DFT results

| crystal | symmetry | theory | result | experiment |
|---|---|---|---|---|
| B2 thorium monotelluride | - | r2SCAN+rVV10 | density 10.50 g/cm³; energy above competing phases -93 meV/atom; cohesive energy 5.71 eV/atom; states at Fermi level 0.42 per eV per atom | density 10.63 g/cm³ (CsCl type, X-ray density) |
| cubic Ag₃MoTe₄ | P4̄3m, No. 215 | r2SCAN+rVV10 | density 6.01 g/cm³; energy above competing phases 151 meV/atom; cohesive energy 3.20 eV/atom; states at Fermi level 0.29 per eV per atom | - |
| monoclinic TiNb₂C₂ | C2/m, No. 12 | r²SCAN | density 6.69 g/cm³; energy above competing phases 15 meV/atom; cohesive energy 7.30 eV/atom; states at Fermi level 0.43 per eV per atom | - |
| monoclinic Sm₂RhGe₂ | C2/m, No. 12 | r²SCAN | density 8.42 g/cm³; energy above competing phases -2 meV/atom; states at Fermi level 0.43 per eV per atom | - |
| orthorhombic Ti₃Zn₂Ga | Cmmm, No. 65 | r2SCAN+rVV10 | density 6.22 g/cm³; energy above competing phases 12 meV/atom; cohesive energy 3.90 eV/atom; states at Fermi level 0.42 per eV per atom | - |
| trigonal Ni₃AlO₆ | P3̄m1, No. 164 | r²SCAN | density 5.07 g/cm³; cohesive energy 5.04 eV/atom; states at Fermi level 0.19 per eV per atom | - |
| Heusler Co₂MnGa | - | r²SCAN | density 8.80 g/cm³; energy above competing phases 1 meV/atom; cohesive energy 4.10 eV/atom; states at Fermi level 0.60 per eV per atom | - |
| tetragonal Co₂ZnSi | P4/mmm, No. 123 | r²SCAN | density 8.05 g/cm³; energy above competing phases -4 meV/atom; cohesive energy 4.17 eV/atom; states at Fermi level 0.24 per eV per atom | - |
| tetragonal Ni₂O(SO₄) | I4₁/amd, No. 141 | r2SCAN+U | density 4.36 g/cm³; energy above competing phases 73 meV/atom | - |
| tetragonal Ba₂YO₄ | I4/mmm, No. 139 | r²SCAN | density 5.51 g/cm³; energy above competing phases 115 meV/atom; cohesive energy 5.69 eV/atom; states at Fermi level 0.57 per eV per atom | - |
| orthorhombic Mg₂Al₄Si₅O₁₈ | Cccm, No. 66 | r²SCAN | density 2.50 g/cm³; energy above competing phases 0 meV/atom; cohesive energy 6.32 eV/atom | density 2.505 g/cm³ (cordierite, X-ray density) |
| palladium (Pd) | - | r²SCAN | density 11.80 g/cm³; energy above competing phases 0 meV/atom; cohesive energy 4.10 eV/atom; states at Fermi level 1.38 per eV per atom | density 11.9 g/cm³, cohesive energy 3.89 eV per atom (0 K) |